| Compound | System | Method | Remark | Initial-state O 1s core-level shift (CLS) from the mean O binding energy in the defect-free film [eV] | Initial-state O 1s core-level binding energy shift relative to the same atom in the defect-free structure [eV] |
|---|---|---|---|---|---|
| amorphous InGaZnO4 | O atom (bonded to 1 In, 1 Ga and 2 Zn; 2.74 Å from the defect) at an O vacancy (charge +2; the missing O was bonded to 2 In and 2 Ga; nearest metals Ga at 2.2 Å, In at 2.3 Å, Ga at 2.3 Å, In at 2.7 Å and Zn at 3.0 Å) | r2SCAN meta-GGA | not checked against measurements; a learned potential made the glass; includes a lasting rearrangement of the glass; without the cell's charged background, about 0.2 eV higher per unit of positive charge; with the core hole its sign may differ | -0.62 | 0.11 |